We ran r²SCAN on Au4MnHf(101) surface [P4/mmm] (9.6 Å slab) and found that its average DOS within approximately ±0.2 eV of the Fermi level is 0.468 states/eV per atom, its spin polarisation near the Fermi level is -9.81 % and its maximum site-projected spin moment is 4.237 μB.